Simulation summary

With r2SCAN, we obtain for KNaPd (P6₃/mmc, #194) an average volume per atom of 27.3 Å³/atom.

Calculations on Sr2Sb2O2S3 (C2) with r2SCAN yield an average volume per atom of 22.3 Å³/atom.